At the PBEsol level, a (1 0 0)-oriented surface of GaZn$_2$PN$_4$ (#82) (film thickness 8.9 Å) shows an average nearest-neighbour interatomic distance of 1.762 Å, a film thickness (nucleus to nucleus) of 8.610 Å and a minimum interatomic distance of 1.587 Å.

At the PBEsol level, the (010) surface of Ru2AgCu3 (Amm2) (5.0 Å film) shows a DOS within ~0.2 eV of E$_F$ of 1.182 states/eV per atom.